First-principles data

## Ti4C5 (space group I4/m)
r²SCAN results
remark: without LO-TO splitting
top zone-centre optical mode: 615 cm^-1

## ScGa2Al2N5 (space group R3m), +1% biaxial strain in the (0001) plane, other dimensions held
PET-OMat-S (machine-learned potential) results
remark: without LO-TO splitting
top zone-centre optical mode: 746 cm^-1